First-principles data

Crystal & Case & Functional & Remark & Initial-state O 1s core-level binding energy shift relative to the O average in the defect-free film [eV] & O 1s BE shift (initial state only, same atom, defective minus pristine) [eV] \\
\hline
InGaZnO4 (amorphous, low density, 5.53 g/cm³) & O atom (bonded to 2 In and 2 Zn; 3.47 Å from the defect) at an O vacancy (charge 0; the missing O was bonded to 1 Ga and 2 Zn; nearest metals Ga at 1.4 Å, Zn at 1.8 Å, Ga at 2.9 Å, Zn at 3.1 Å and Ga at 3.8 Å) & r²SCAN & not checked against measurements; a learned potential made the glass; with the core hole its sign may differ & 0.19 & -0.32 \\